{"compound": "Ag3Cu3Ga2", "space_group": "Pmmm", "method": "BEEF-vdW", "energy of formation [eV per atom]": 0.03}
{"compound": "ZrGe3", "space_group": "#63", "method": "r2SCAN+SOC", "energy of formation [eV per atom]": -0.37}